At the r²SCAN level, IrPdSb (P21/m) shows an absorptive part of the interband relative permittivity at 0.5 eV of 39, an absorptive part of the interband relative permittivity at 0.75 eV of 30, an absorptive part of the interband relative permittivity at 1 eV of 18, an absorptive part of the interband relative permittivity at 1.25 eV of 19, an absorptive part of the interband relative permittivity at 1.5 eV of 25 and an absorptive part of the interband relative permittivity at 2 eV of 26.
At the r²SCAN level, HfPd (Pm-3m, cubic) shows an absorptive part of the interband relative permittivity at 0.5 eV of 57, an absorptive part of the interband relative permittivity at 0.75 eV of 50, an absorptive part of the interband relative permittivity at 1 eV of 20, an absorptive part of the interband relative permittivity at 1.25 eV of 10, an absorptive part of the interband relative permittivity at 1.5 eV of 11 and an absorptive part of the interband relative permittivity at 2 eV of 8.0.
According to r²SCAN, Zr3Ti3CoAs2 (P-62m, hexagonal) has an absorptive part of the interband relative permittivity at 0.5 eV of 74, an absorptive part of the interband relative permittivity at 0.75 eV of 39, an absorptive part of the interband relative permittivity at 1 eV of 35, an absorptive part of the interband relative permittivity at 1.25 eV of 35, an absorptive part of the interband relative permittivity at 1.5 eV of 26 and an absorptive part of the interband relative permittivity at 2 eV of 17.
At the r²SCAN level, LaY2Zr (R3m, rhombohedral) shows an absorptive part of the interband relative permittivity at 3 eV of 11 and an absorptive part of the interband relative permittivity at 5 eV of 4.1.
At the r²SCAN level, SrCaAuSi3 (Fmmm, orthorhombic) shows an absorptive part of the interband relative permittivity at 0.5 eV of 14, an absorptive part of the interband relative permittivity at 0.75 eV of 26, an absorptive part of the interband relative permittivity at 1 eV of 16, an absorptive part of the interband relative permittivity at 1.25 eV of 8.2, an absorptive part of the interband relative permittivity at 1.5 eV of 7.6 and an absorptive part of the interband relative permittivity at 2 eV of 12.
According to r²SCAN, BaSrPt2Ga2 (P-3m1, trigonal) has an absorptive part of the interband relative permittivity at 3 eV of 5.3 and an absorptive part of the interband relative permittivity at 5 eV of 3.8.
According to r²SCAN, Ca2Ru2Ga (Immm, orthorhombic) has an absorptive part of the interband relative permittivity at 3 eV of 11 and an absorptive part of the interband relative permittivity at 5 eV of 4.0.
At the r²SCAN level, RuSi (ruthenium monosilicide) (Pnma, orthorhombic) shows an absorptive part of the interband relative permittivity at 3 eV of 17 and an absorptive part of the interband relative permittivity at 5 eV of 8.5.
According to r²SCAN, ScNbB3 (Cmcm, orthorhombic) has an absorptive part of the interband relative permittivity at 0.5 eV of 35, an absorptive part of the interband relative permittivity at 0.75 eV of 22, an absorptive part of the interband relative permittivity at 1 eV of 14, an absorptive part of the interband relative permittivity at 1.25 eV of 14, an absorptive part of the interband relative permittivity at 1.5 eV of 14 and an absorptive part of the interband relative permittivity at 2 eV of 16.
At the r²SCAN level, La3V2N6 (I4/mmm, tetragonal) shows an absorptive part of the interband relative permittivity at 0.5 eV of 1.9, an absorptive part of the interband relative permittivity at 0.75 eV of 4.0, an absorptive part of the interband relative permittivity at 1 eV of 3.0, an absorptive part of the interband relative permittivity at 1.25 eV of 2.3, an absorptive part of the interband relative permittivity at 1.5 eV of 4.3 and an absorptive part of the interband relative permittivity at 2 eV of 8.1.
At the r²SCAN level, Ir2In2B (Immm) shows an absorptive part of the interband relative permittivity at 0.5 eV of 61, an absorptive part of the interband relative permittivity at 0.75 eV of 27, an absorptive part of the interband relative permittivity at 1 eV of 18, an absorptive part of the interband relative permittivity at 1.25 eV of 13, an absorptive part of the interband relative permittivity at 1.5 eV of 9.7 and an absorptive part of the interband relative permittivity at 2 eV of 7.5.
According to r²SCAN, Zr6CoRh2 (Amm2, orthorhombic) has an absorptive part of the interband relative permittivity at 0.5 eV of 99, an absorptive part of the interband relative permittivity at 0.75 eV of 72, an absorptive part of the interband relative permittivity at 1 eV of 58, an absorptive part of the interband relative permittivity at 1.25 eV of 40, an absorptive part of the interband relative permittivity at 1.5 eV of 32 and an absorptive part of the interband relative permittivity at 2 eV of 21.
According to r²SCAN, ZrMoGa (Imma, orthorhombic) has an absorptive part of the interband relative permittivity at 0.5 eV of 56, an absorptive part of the interband relative permittivity at 0.75 eV of 36, an absorptive part of the interband relative permittivity at 1 eV of 33, an absorptive part of the interband relative permittivity at 1.25 eV of 35, an absorptive part of the interband relative permittivity at 1.5 eV of 34 and an absorptive part of the interband relative permittivity at 2 eV of 26.
According to r²SCAN, ScRhPd2 (P4/mmm, tetragonal) has an absorptive part of the interband relative permittivity at 0.5 eV of 41, an absorptive part of the interband relative permittivity at 0.75 eV of 42, an absorptive part of the interband relative permittivity at 1 eV of 33, an absorptive part of the interband relative permittivity at 1.25 eV of 28, an absorptive part of the interband relative permittivity at 1.5 eV of 22 and an absorptive part of the interband relative permittivity at 2 eV of 15.
According to r²SCAN, Ba3Mg4Au4 (I-43m, cubic) has an absorptive part of the interband relative permittivity at 0.5 eV of 73, an absorptive part of the interband relative permittivity at 0.75 eV of 40, an absorptive part of the interband relative permittivity at 1 eV of 32, an absorptive part of the interband relative permittivity at 1.25 eV of 25, an absorptive part of the interband relative permittivity at 1.5 eV of 19 and an absorptive part of the interband relative permittivity at 2 eV of 10.
According to r²SCAN, La6RuAg5 (Cmmm, orthorhombic) has an absorptive part of the interband relative permittivity at 3 eV of 10 and an absorptive part of the interband relative permittivity at 5 eV of 5.9.
At the r²SCAN level, Y2Cu3ZnGe4 (P-4m2, tetragonal) shows an absorptive part of the interband relative permittivity at 3 eV of 16 and an absorptive part of the interband relative permittivity at 5 eV of 8.7.
At the r²SCAN level, LaRu2GeC (Cmcm, orthorhombic) shows an absorptive part of the interband relative permittivity at 3 eV of 16 and an absorptive part of the interband relative permittivity at 5 eV of 7.9.
At the r²SCAN level, Sr2Pd3Sn4Bi (P-4m2, tetragonal) shows an absorptive part of the interband relative permittivity at 3 eV of 10 and an absorptive part of the interband relative permittivity at 5 eV of 5.9.
According to r²SCAN, ScFeRh2 (Fm-3m, cubic) has an absorptive part of the interband relative permittivity at 0.5 eV of 44, an absorptive part of the interband relative permittivity at 0.75 eV of 41, an absorptive part of the interband relative permittivity at 1 eV of 34, an absorptive part of the interband relative permittivity at 1.25 eV of 33, an absorptive part of the interband relative permittivity at 1.5 eV of 31 and an absorptive part of the interband relative permittivity at 2 eV of 23.
According to r²SCAN, SrCa2Ga2 (P4/mbm, tetragonal) has an absorptive part of the interband relative permittivity at 0.5 eV of 44, an absorptive part of the interband relative permittivity at 0.75 eV of 24, an absorptive part of the interband relative permittivity at 1 eV of 21, an absorptive part of the interband relative permittivity at 1.25 eV of 18, an absorptive part of the interband relative permittivity at 1.5 eV of 19 and an absorptive part of the interband relative permittivity at 2 eV of 21.
At the r²SCAN level, CaCuGe3 (C2/m, monoclinic) shows an absorptive part of the interband relative permittivity at 0.5 eV of 62, an absorptive part of the interband relative permittivity at 0.75 eV of 39, an absorptive part of the interband relative permittivity at 1 eV of 32, an absorptive part of the interband relative permittivity at 1.25 eV of 26, an absorptive part of the interband relative permittivity at 1.5 eV of 21 and an absorptive part of the interband relative permittivity at 2 eV of 21.
At the r²SCAN level, PdAg2Au8 (C2/m, monoclinic) shows an absorptive part of the interband relative permittivity at 0.5 eV of 54, an absorptive part of the interband relative permittivity at 0.75 eV of 13, an absorptive part of the interband relative permittivity at 1 eV of 6.4, an absorptive part of the interband relative permittivity at 1.25 eV of 5.1, an absorptive part of the interband relative permittivity at 1.5 eV of 6.2 and an absorptive part of the interband relative permittivity at 2 eV of 8.2.
At the r²SCAN level, BaPdZn2Ga (P4/mmm, tetragonal) shows an absorptive part of the interband relative permittivity at 3 eV of 11 and an absorptive part of the interband relative permittivity at 5 eV of 5.0.
At the r²SCAN level, MoNi3Pt3 (P63/m, hexagonal) shows an absorptive part of the interband relative permittivity at 3 eV of 20 and an absorptive part of the interband relative permittivity at 5 eV of 8.1.
According to r²SCAN, HfZr4O (C2/c, monoclinic) has an absorptive part of the interband relative permittivity at 3 eV of 15 and an absorptive part of the interband relative permittivity at 5 eV of 7.9.
At the r²SCAN level, Ca3Au2Ga4 (C2/m, monoclinic) shows an absorptive part of the interband relative permittivity at 3 eV of 7.4 and an absorptive part of the interband relative permittivity at 5 eV of 6.4.
At the r2SCAN+rVV10 level, La8P3NTe4 (R-3m, rhombohedral) shows an absorptive part of the interband relative permittivity at 0.5 eV of 13, an absorptive part of the interband relative permittivity at 0.75 eV of 11, an absorptive part of the interband relative permittivity at 1 eV of 9.1, an absorptive part of the interband relative permittivity at 1.25 eV of 6.9, an absorptive part of the interband relative permittivity at 1.5 eV of 3.8 and an absorptive part of the interband relative permittivity at 2 eV of 2.5.
According to r²SCAN, LaNi3Si2 (P63/mmc, hexagonal) has an absorptive part of the interband relative permittivity at 0.5 eV of 65, an absorptive part of the interband relative permittivity at 0.75 eV of 36, an absorptive part of the interband relative permittivity at 1 eV of 25, an absorptive part of the interband relative permittivity at 1.25 eV of 17, an absorptive part of the interband relative permittivity at 1.5 eV of 12 and an absorptive part of the interband relative permittivity at 2 eV of 14.
According to r²SCAN, Ca2PdGa5 (Cmcm, orthorhombic) has an absorptive part of the interband relative permittivity at 3 eV of 14 and an absorptive part of the interband relative permittivity at 5 eV of 5.3.
According to r²SCAN, MgIn (I41/amd, tetragonal) has an absorptive part of the interband relative permittivity at 3 eV of 5.5 and an absorptive part of the interband relative permittivity at 5 eV of 1.0.
According to r²SCAN, UCuP2 (I4/mmm, tetragonal) has an absorptive part of the interband relative permittivity at 3 eV of 14 and an absorptive part of the interband relative permittivity at 5 eV of 12.